DFT results

According to r2SCAN meta-GGA, Heusler VFe₂Al (remark: without LO-TO splitting) has a highest Γ-point phonon frequency of 393 1/cm. According to PET-MAD-S 1.6 (machine-learned potential), NbWAl₆ in P4/mmm, tetragonal has an E_f of -0.34 eV per atom. According to PET-OMat-S (machine-learned potential), TaNbMo₆ in P4/mmm, tetragonal has an average volume per atom of 16.7 Å3/atom. According to DFT (PBE), Zr4Se3S in Pm-3m (remark: doubtful) has an electronic density of states near the Fermi level (within about 0.2 eV) of 0.808 states/eV per atom.